Simulation summary

cleavage of the Sc–O bond by H$_{2}$O$_{2}$ (O–O bond retained) in water for the Sc(OH)$_{2}$(H$_{2}$O)-OSc(OH)$_{2}$(H$_{2}$O) cluster model of Sc$_{2}$O$_{3}$, 3 additional explicit waters, etchant concentration 1 mol/L, via initial coordination of the entering group to the metal by LC-ωPBE-D3(BJ)/SMD//B3LYP-D4 (remark: this method missed its lab check; the change with temperature is unreliable; the metal has fewer neighbors than in many solids, so may react far more easily than its film; the metal may hold too few waters; ωB97M-V's barriers on metals are below measured ones; forms with a further bridge, which can be much lower, were left out) => log10 of the per-bond transition state theory rate in s⁻¹ at 80 °C in 1 M etchant 5.6
the reactant complex of the gas-phase protolysis Sn(OH)2Cl2 + H2O → Sn(OH)3Cl + HCl, singlet by r2SCAN-D4//ωB97X-D3(BJ) (remark: not checked against measurements) => H$_{rel}$ (298 K, separated reactants as zero) -57.8 kJ mol⁻¹
Mg_B–V_N complex in free-standing monolayer h-BN by rev-vdW-DF2 (remark: depends on the cell's size; not checked against measurements) => complex binding energy (neutral pair from neutral constituents, positive means attraction) 5.43 eV
CCHCHCHC adsorbed on the Al/Co-terminated (110) surface of CoAl precovered with Al at 13.2 nm⁻², simulation cell of 0.91 nm² in the surface plane by r2SCAN+rVV10//rev-vdW-DF2 (remark: the same calculation in rev-vdW-DF2 missed its lab check on clean surfaces; the energy of spin polarization is rev-vdW-DF2's; the slab's lower magnetic state isn't used) => adsorption energy difference from the bare surface (positive if weaker) 1.46 eV
Si–Si bond-breaking reaction of HF$_{2}$⁻ with SiF$_{3}$-SiF$_{3}$, a cluster model for silicon, in water, explicit solvation by 3 further H2O, 1 mol dm⁻³ etchant, by an associative mechanism by r2SCAN-D4/SMD//B3LYP-D4 (remark: this method missed its lab check) => G$_{rel}$ of the reactant complex (RC) at 25 °C, with the infinitely separated reactants set to zero -24.7 kJ mol⁻¹, relative Gibbs energy of intermediate 1 (adduct, 25 °C, separated reactants = 0) -60.9 kJ mol⁻¹, Gibbs free energy of TS2 (Si–F bond formation and 2 H transfers) relative to the separated reactants at 25 °C -59.1 kJ mol⁻¹, second-intermediate free energy referenced to the free reactants (adduct, 25 °C) -78.7 kJ mol⁻¹, Gibbs energy of the third transition state relative to the separated reactants, Si-Si breaks, 25 °C -28.4 kJ mol⁻¹, Gibbs free energy of intermediate 3 (bond cleaved, new group on the central atom) relative to the separated reactants at 25 °C -48.1 kJ mol⁻¹
otherwise clean GaN(10-10), reaction N2H4(g) + H* → N2H3* + H2(g) (exchange with a surface group; the molecule's H atom bonds to the surface group's H atom, and the rest of the molecule stays on the surface) at a surface Ga atom, 1.32 nm² cell by r2SCAN+rVV10 => ZPE correction to the activation barrier, relative to the adsorbed state -0.15 eV, ZPE(TS) − ZPE(separated reactants) -0.07 eV, change in the reaction energy on including ZPE, for separated reactants going to separated products -0.17 eV
Ge(100)-(2×1), with one OH and one H on each dimer, and every OH on the same side of the row, C atom (in C6H18N3Zr; bonded to 3 H and N; one of 6 alike) of the adsorbed product of the step O-H* + Zr(NMe2)4 → O-Zr(NMe2)3* + HNMe2, coverage 0.78 per nm² by r2SCAN ΔSCF on r2SCAN+rVV10 geometries (remark: its lab check passed, but had no case like this; the product may have lower forms) => E$_{B}$(C 1s) (adsorbate-free surface E$_{vac}$ = 0, calibrated to one experimental line) 290.36 eV
clean Si(100)-p(2×2) surface with asymmetric dimers, C atom (in C8H21N2Si; bonded to 3 H and C; one of 6 alike) of reacted SiH2(NHtBu)2 (split into C8H21N2Si (on Si) and H (on Si)), adsorbed at an areal density of 0.42/nm² by r2SCAN+rVV10 (remark: other products may be lower) => shortest C–H bond 1.09 Å, largest bond length d(C–H) 1.10 Å, length of the C–C bond 1.53 Å, height relative to the topmost heavy atom of the surface before adsorption 2.6 Å
Au (space group Fm$\bar{3}$m), substitutional P on the Au site at the 1/2⟨110⟩ 60° dislocation, 1/2⟨110⟩(111) slip system, dislocation line along ⟨110⟩, one defect every 8.7 Å along the dislocation by RPBE on PBEsol geometries (remark: the same calculation in r2SCAN missed its lab check in other metals) => defect–dislocation binding energy, positive for attraction 0.20 eV
AlN:In,Y (12.5 and 12.5 cat%, respectively), layered hexagonal structure with the layers fixed flat, 0 GPa, Al$_{36}$In$_{6}$Y$_{6}$N$_{48}$ quasirandom supercell, single configuration by LDA (remark: not checked against measurements) => E − E$_{wz}$ 217.6 meV per formula unit
gas-phase abstraction Mo((CH3)3CN)2(N(CH3)2)2 + CH3 → Mo(CH3C(CH2)(CH3)N)((CH3)3CN)(N(CH3)2)2 + CH4 by ωB97X-D3(BJ) => distance between the C and H atoms of the reacting bond in the first reactant 1.10 Å, Mayer bond order in reactant 1 of the C–H bond involved in the reaction 0.97, q$_{Hirshfeld}$(Mo) in the first reactant 0.76 e, Hirshfeld partial charge on C at the reaction center of the first reactant -0.12 e
reaction Ir(acac)(CO)2* → Ir(CH3C(O)CC(CH3)O)(CO)2* + H* on Ir(211) precovered with 1.6 acac per nm², 1.82 nm² cell, acac: acetylacetonate by RPBE//rev-vdW-DF2 (remark: the layer rearranges into a higher form than its reference, and a lower one may exist; the layer has a lower arrangement that the search missed; the search may have missed a lower arrangement of the layer) => activation energy from the adsorbed reactant 0.18 eV
gaseous ZrCl(OEt), name: chloro(ethoxo)zirconium by G0W0@ωB97X-D3(BJ)//ωB97X-D3(BJ) (remark: not checked against measurements; a ground state's spin is unsure) => ionisation energy of occupied level 1, counted from the highest, degenerate levels grouped 6.8 eV, ionisation energy of occupied level 2, counted from the highest, degenerate levels grouped 7.0 eV, ionisation energy of occupied level 3, counted from the highest, degenerate levels grouped 11.0 eV, ionisation energy of occupied level 4, counted from the highest, degenerate levels grouped 11.4 eV, ionisation energy of occupied level 5, counted from the highest, degenerate levels grouped 12.0 eV, ionisation energy of occupied level 6, counted from the highest, degenerate levels grouped 13.8 eV
reaction SiHCl$_{3}$* → SiHCl$_{2}$* + Cl* on Si-terminated NiSi$_{2}$(111) precovered with 8.7 Cl per nm², simulation cell of 1.15 nm² in the surface plane by rev-vdW-DF2 (remark: this method missed its lab check on clean surfaces' barriers; the surface itself rearranges; the layer rearranges into a higher form than its reference, and a lower one may exist; an adsorbed state may be short-lived; the barrier may be too high, as the path starts above the reactants' lowest state) => reverse barrier referenced to the products adsorbed separately 0.98 eV
uncovered (111) face of aluminum, C atom (in CH3; bonded to 3 H, and to Al of the surface; one of 2 alike) of the adsorbed product of the step AlMe2* → AlMe* + Me* (earlier: AlMe3 monomer dissociates at its bond to Me), adsorbed at an areal density of 0.91/nm² by r2SCAN ΔSCF on r2SCAN+rVV10 geometries (remark: its lab check passed, but had no case like this; the product may have lower forms) => C 1s binding energy (referenced to the Fermi level, calibrated to one measured line) 283.09 eV
bare Mo(110), surface Mo atom (bonded to 10 Mo, and to Ru of the adsorbate; 0.1 Å above the adsorbate-free surface's top heavy atom; one of 3 alike) beside intact adsorbed Ru(EtCp)2, coverage 0.89 per nm² by r2SCAN on r2SCAN+rVV10 geometries (remark: partly dissociated, with a bond stretched by over 18%) => ground-state QTAIM charge of Mo 0.11 e, final-state partial charge on Mo from Bader analysis, including the charge of the core hole -0.35 e, range (max − min) of Mo 3d5/2 shifts over like atoms in the initial-state approximation 0.08 eV
w-AlN, S–N complex (S$_{\mathrm{N}}$–N$_{\mathrm{i}}$), ground-state configuration in each charge state by HSE06 (remark: the pair may not be bound; not checked against measurements) => formation energy change ΔE$_{form}$ at the VBM for defect charge +1 and a -1.5% hydrostatic change in cell volume 359 meV, formation energy change ΔE$_{form}$ at the VBM for defect charge +1 and a +1.5% hydrostatic change in cell volume -350 meV, E$_{form}$(ε$_{biax}$ = +2%) − E$_{form}$(ε$_{biax}$ = 0), (001) plane, q = +1, E$_{F}$ = E$_{V}$ -647 meV, formation enthalpy change of the defect in charge state +1 with uniaxial loading along [100] to -1% strain, preferred orientation, Fermi energy at the valence-band edge 42 meV, formation enthalpy change of the defect in charge state +1 with uniaxial loading along [100] to +1% strain, preferred orientation, Fermi energy at the valence-band edge -158 meV
clean β-Ga$_{2}$O$_{3}$ (010) surface, ordered monolayer of the sulfonic acid C6H6O3S (R-SO3H → RSO3* + H*, R = phenyl, H* on a surface anion), packing density 2.91 molecules/nm², 2 per supercell by r2SCAN+rVV10 on rev-vdW-DF2 geometries (remark: not checked against measurements; the uncoated surface has a lower, rebuilt form) => reaction energy per molecule relative to the uncoated surface and gas-phase molecules (negative = favorable) -3.49 eV
Mo impurity at the hcp Ru (11$\bar{2}$1)[1$\bar{1}$00] symmetric tilt GB, solute in place of Ru, solute density per area 2.39 nm⁻² by r2SCAN + Landauer transport (remark: this method missed its lab check on pure metals' clean boundaries; may not be converged) => impurity-induced excess boundary resistance (resistance × area) 0.045 fΩ m², specific resistance 0.441 fΩ m², ⟨R⟩, average electron reflection probability 40.9 %, Landauer conductance per unit cross-sectional area 0.9272 ×10¹⁵ S/m²
ZrN (space group Fm-3m), in uniaxial strain normal to (110), lateral lattice held by PBEsol (remark: past the first instability in r2SCAN) => true tensile stress at 36% strain 49.4 GPa
amorphous GaZnO_x (Ga/Zn = 1/5), O atom (bonded to 4 Zn; 3.42 Å from the defect) at an O vacancy holding one H (charge -1; as H on metal; the missing O was bonded to 1 Ga and 3 Zn; nearest metals Ga at 1.7 Å, Zn at 1.8 Å, Zn at 2.3 Å, Zn at 2.6 Å and Zn at 3.1 Å) by r2SCAN (remark: not checked against measurements; a learned potential made the glass; it may ionize in a larger cell; metals trap two of the electrons, and in HSE06 such forms are almost never as stable as charge +1; without the cell's charged background, about 0.2 eV higher per unit of positive charge; with the core hole its sign may differ) => initial-state O 1s core-level binding energy shift relative to the O average in the defect-free film -0.43 eV, initial-state O 1s core-level binding energy shift relative to the same atom in the defect-free structure -0.46 eV
HfO$_{2}$(001) (monoclinic, hydroxylated, bridging OH at 7.6 nm⁻²), surface Hf atom (bonded to 6 O, and to N of the adsorbate; 1.0 Å below the adsorbate-free surface's top heavy atom) beside intact adsorbed HfCp(NMe2)3, adsorbed at an areal density of 0.95/nm² by PBEsol ΔSCF on r2SCAN+rVV10 geometries (remark: its lab check passed, but had no case like this; partly dissociated, with a bond stretched by over 18%; its calibration, in a metal, may not carry over; at best metastable, as a reacted form is lower; less sure for a transition metal in a compound) => E$_{B}$(Hf 4f7/2) (adsorbate-free surface E$_{vac}$ = 0, calibrated to one experimental line) 21.03 eV
Co(acac)2 + O → Co(CH$_{3}$C(O)CHC(CH$_{2}$)O)(acac) + OH in the gas phase, acac: acetylacetonate by ωB97M-V//ωB97X-D3(BJ) (remark: this method missed its lab check on activation energies) => enthalpy change from separated reactants to the quartet-path TS at 298 K 9.5 kJ mol⁻¹
hafnon (HfSiO$_{4}$), Fe hopping between interstitial positions, path: the lowest for long-range travel along one line, charge +3 by PBEsol (remark: not checked against measurements) => barrier height for migration 0.24 eV, migration volume ΔV$_{m}$ = ∂E$_{m}$/∂P 0.8 Å³
polar orthorhombic (Pca21) Hf$_{0.5}$Zr$_{0.5}$O$_{2}$ with Mg on 6.25% of the cation sites and compensating vacancies on 3.12% of the O sites, (111) layer under equibiaxial strain of -2%, one Hf$_{15}$Zr$_{15}$Mg$_{2}$O$_{62}$ special quasi-random cell, domain-wall-free polarization reversal through the tetragonal phase by r2SCAN+rVV10 (remark: this method missed its lab check; the tetragonal structure is distorted; real films switch at far lower fields) => E$_{c}$,int from the path's maximum slope, forward direction 8.6 MV/cm, backward-switching intrinsic E$_{c}$, from the steepest gradient of the energy–polarization path 6.5 MV/cm
amorphous In-Ga oxide (In:Ga = 2:1), O atom (bonded to 1 In and 2 Ga; 3.36 Å from the defect) at interstitial H (charge +1; as a hydroxyl; nearest metals In at 2.4 Å, In at 2.4 Å, In at 2.7 Å, Ga at 2.7 Å and Ga at 2.9 Å) by LAK on r2SCAN geometries (remark: such values missed their lab check; a learned potential made the glass) => ¹⁷O NMR quadrupolar coupling parameter C_Q 5.17 MHz
hafnium-doped wurtzite AlN (6.25% of the cation sites) with 2.08% compensating cation vacancies, (0001) film, biaxial strain ε = +3%, one quasi-random cation arrangement in an Al$_{44}$Hf$_{3}$N$_{48}$ cell by r2SCAN+rVV10 => average Bader charge of N -2.44 e
Ni1 Si1 (space group Pnma), As-F complex (substitutional As and off-center substitutional F on two Si sites), MnP prototype, 96 atoms in the defect-free supercell by r2SCAN (remark: not checked against measurements; may include binding to the vacancy beside F; the interaction reaches far, so further shells and periodic images may matter) => binding energy of the lowest-energy configuration found (positive = attractive) 0.336 eV
the aqueous cleavage of the Ga-O bond of Ga(OH)2(H2O)-OGa(OH)2(H2O) (a cluster model of Ga2O3) by HF2⁻ with NH4⁺, 3 further explicit waters, etchant at 1 mol/L, its parts already together, a path on which the metal first binds the new group by ωB97M-V/SMD//B3LYP-D4 (remark: this method missed its lab check; includes the metal's uptake of water; the metal may hold too few waters; forms with a further bridge, which can be much lower, were left out) => relative Gibbs energy of TS1 (Ga-F formation, 25 °C, separated reactants taken as zero) -4.2 kJ mol⁻¹, ΔG for forming the first intermediate, with the bond unbroken and a new non-water ligand on the metal, from the separate reactants at 25 °C -30.8 kJ mol⁻¹, ΔG‡ of TS2 (Ga–F bond making with H transfer, 25 °C) measured from the separated reactants -15.9 kJ mol⁻¹
reaction NiCp(NO)* → Ni(cyclo[CCHCHCHCH])(NO)* + H* on Ni-terminated δ-Ni2Si(100) (axes b < a < c) precovered with 2.9 N(CH3)2 per nm², simulation cell of 1.05 nm² in the surface plane by harmonic transition-state theory on rev-vdW-DF2 (remark: this method missed its lab check on clean surfaces' barriers; the layer rearranges into a higher form than its reference, and a lower one may exist; an adsorbate's ring lies on the surface, and has nearly left its metal; the surface itself rearranges; may be too fast, as any rise to the separated fragments isn't counted) => log10(k$_{f}$/s⁻¹) at 200 °C 3.9, log10(k$_{f}$/s⁻¹) at 300 °C 5.8, log10(k$_{f}$/s⁻¹) at 400 °C 7.1
orthorhombic Pbca (antipolar) Hf$_{0.5}$Zr$_{0.5}$O$_{2}$ doped with Si at a 6.25% cation-site fraction and made O-deficient by uncompensated vacancies on 1.56% of O sites, 0 GPa, Hf$_{15}$Zr$_{15}$Si$_{2}$O$_{63}$ quasirandom supercell, single configuration by r2SCAN+rVV10 => volume/cation 32.79 Å³
(Al, V):ZrO$_{2}$, antipolar orthorhombic Pbca, Al/(all cations) = 3.12%, V/(all cations) = 3.12%, 0 GPa, Zr$_{30}$AlVO$_{64}$ quasirandom supercell, single configuration by r2SCAN+rVV10 => volume/cation 33.22 Å³